Computed values

When Sn3PbSeS3 (Immm) is calculated with GGA-PBEsol, the mean atomic volume is 24.8 Å^3/atom.
We ran GGA-PBE on TaVO4 (No. 65) (spins alternating (010) planes) and found that its DOS within ~0.4 eV of EF is 0.514 states/eV per atom, its largest on-site spin moment is 1.741 Bohr magnetons and its energy difference E − EFM (reference initialized as FM) is 28.58 meV per V atom.
We ran HSEsol on SrEuCuO4 (No. 107) and found that its largest on-site spin moment is 5.874 Bohr magnetons.
We ran GGA-PBEsol on IrCuAl (No. 74) (at 12 GPa) and found that its mean atomic volume is 13.2 Å^3/atom.